According to HSE06 hybrid DFT, cubic Pt7In (Fm-3m, #225) (remark: doubtful) has a D(E) averaged from about 0.2 eV below to about 0.2 eV above E_F of 0.847 states/eV per atom.

At the BEEF-vdW level, Mg2ZnHgSe4 (Cm) (+1% uniaxial strain along [100]) shows an energy relative to the unstrained structure of 0.487 meV atom⁻¹ and a uniaxial normal stress (compression negative) of 0.580 GPa.

At the MACE-MPA-0 (machine-learned potential) level, rhombohedral MgPb3SnTe5 (R3m, #160) (R3m order with 21% unlike pairs) shows a configurational energy relative to the ordered R3m structure containing 29% unlike pairs of 0.609 meV atom⁻¹.

At the PET-OMat-S (machine-learned potential) level, monoclinic ZrTi2V6 (C2/m, #12) shows a G_Hill of 23.17 GPa, a Young's modulus (Voigt–Reuss–Hill average) of 65.42 GPa, a Poisson's ratio (Voigt–Reuss–Hill average) of 0.412, a longitudinal wave velocity of the polycrystalline aggregate of 5.102 km/s, a speed of sound (shear waves, polycrystal) of 1.976 km/s and a Debye temperature derived from elastic moduli of 268.6 K.

According to r2SCAN meta-GGA, MgCd3S4 (R3m) has a calculated lowest direct bandgap of 1.886 eV.

At the PET-MAD-S 1.6 (machine-learned potential) level, trigonal YScAu2Pb2 (P3m1, #156) shows an elastic tensor component C44 of 33.34 GPa, a Poisson's ratio (Voigt–Reuss–Hill average) of 0.333, a longitudinal wave velocity of the polycrystalline aggregate of 3.162 km/s, a speed of sound (shear waves, polycrystal) of 1.583 km/s and a Debye temperature derived from elastic moduli of 183.8 K.

At the r2SCAN meta-GGA level, orthorhombic Gd2B3C2 (Cmmm, #65) (-0.75% uniaxial strain along [001]) shows a volume per atom of 12.4 Å3/atom.

At the PET-OMAD-S (machine-learned potential) level, MgHg3Se4 (Pc) (-1% uniaxial strain along [001]) shows an energy relative to the unstrained structure of 0.337 meV atom⁻¹ and a uniaxial normal stress (compression negative) of -0.378 GPa.

According to SevenNet-l3i5 (machine-learned potential), LiLa2O3H (Immm) has an E_form of -2.56 eV atom⁻¹.

At the HSE06 hybrid DFT level, monoclinic SrCaPt2O6 (C2/m, #12) shows a calculated lowest direct bandgap of 2.987 eV.

At the r2SCAN+D3(BJ) level, trigonal Hf4ZrS6Se4 (P3m1, #156) (at 1 GPa) shows a calculated lowest direct bandgap of 1.542 eV.

According to r2SCAN meta-GGA, tetragonal calcium metaniobate (P4/mmm, #123) (remark: doubtful) has a hole effective mass (harmonic mean over directions) of 1.490 m0.

At the HSE06 hybrid DFT level, orthorhombic CaN6 (Fddd, #70) shows a volume per atom of 13.5 Å3/atom.

According to MACE-MPA-0 (machine-learned potential), tetragonal Ti2MnFeCu2Al2 (P-4m2, #115) has a lowest optical phonon frequency at Γ (imaginary shown as negative) of 103.3 cm⁻¹.

According to HSE06 hybrid DFT, 9R-BaGeO3 (R-3m) has a bulk modulus of 126 GPa.

At the HSE06 hybrid DFT level, orthorhombic B2NP (Pmn2_1, #31) (remark: doubtful) shows a CBM effective mass of 0.65 m0.

According to TM, trigonal In3Al3P5Sb (P3m1, #156) (-3% biaxial strain in the (10-10) plane) has a D(E) averaged from about 0.4 eV below to about 0.4 eV above E_F of 0.078 states/eV per atom.

At the HSE06 hybrid DFT level, orthorhombic vanadia (Pbam, #55) shows a calculated band gap E_g of 2.50 eV. Experimentally, V2O5 (Pmmn) has a band gap of 2.1 eV.

At the HSE06+D3(BJ) level, C4O6 (P21/c) shows a calculated lowest direct bandgap of 4.937 eV.

At the optPBE-vdW level, hexagonal Zr2CrN (P6_3/mmc, #194) (remark: not the ground state) shows a magnetic moment of 0.56 Bohr magnetons per atom.

At the optB88-vdW level, hexagonal Ca5Ir3S12 (P-62m, #189) (+1.6% uniaxial strain along [1-100]) shows a D(E) averaged from about 0.4 eV below to about 0.4 eV above E_F of 0.682 states/eV per atom.

According to r2SCAN meta-GGA, rhombohedral In4Al3NAs6 (R3m, #160) (+4.5% biaxial strain in the (0001) plane) has a unit-cell parameter a of 4.260 Å, a c of 68.58 Å, a D_calc of 4.640 g/cc, a mean NN distance of 2.467 Å, a shortest As–neighbor distance in the first coordination shell of 2.441 Å and a longest As–X distance (X = first-shell neighbor) of 2.657 Å.

At the r2SCAN+D3(BJ) level, C4Br4S3 (P-1) (+1.5% biaxial strain in the (010) plane, other dimensions held) (remark: doubtful) shows a hole effective mass (harmonic mean over directions) of 2.977 m0.

According to SCAN, orthorhombic Hf7TiC2N2 (Pmm2, #25) (remark: doubtful: it includes the strain energy of another functional's geometry) has an E_form of -1.06 eV atom⁻¹.

According to MACE-MPA-0 (machine-learned potential), tetragonal YHfZr6Cu4 (I4mm, #107) has a bulk modulus of 99 GPa.

At the DFT (PBEsol) level, HfMnGa (I4mm) shows a G_Hill of 70.83 GPa, a Young's modulus (Voigt–Reuss–Hill average) of 185.3 GPa, an elastic tensor component C11 of 250.6 GPa, an elastic tensor component C12 of 106.8 GPa, an elastic tensor component C13 of 130.4 GPa and an elastic tensor component C33 of 212.4 GPa.

According to PET-OMat-S+D3(BJ) (machine-learned potential), orthorhombic ordered Rb0.8Cs0.2I (Immm, #71) has an E_form of -1.76 eV atom⁻¹.

At the SCAN level, tetragonal WSi (P4/nmm, #129) shows a D(E) averaged from about 0.2 eV below to about 0.2 eV above E_F of 0.234 states/eV per atom and an average v_F of 4.762 10⁵ m/s.

At the r2SCAN meta-GGA level, tetragonal ordered Si0.125Ge0.875 (P-4m2, #115) shows a CBM effective mass of 0.12 m0.

According to r2SCAN meta-GGA, orthorhombic K2BaIrO5 (Immm, #71) (+1% biaxial strain in the (001) plane, other dimensions held) has a mean NN distance of 2.215 Å, a shortest Ir–neighbor distance in the first coordination shell of 1.942 Å and a longest Ir–X distance (X = first-shell neighbor) of 1.949 Å.

According to OFR2, triclinic C8H16N2O8S2 (P-1, #2) (-1.5% uniaxial strain along [001], other dimensions held) has a calculated band gap E_g of 3.41 eV.

At the PET-OMat-S (machine-learned potential) level, cubic Nb3Rh (Pm-3n, #223) shows a G_Hill of 93.40 GPa, a Young's modulus (Voigt–Reuss–Hill average) of 242.6 GPa, an elastic tensor component C11 of 388.2 GPa, an elastic tensor component C12 of 106.6 GPa, an elastic tensor component C44 of 70.56 GPa and a Poisson's ratio (Voigt–Reuss–Hill average) of 0.298.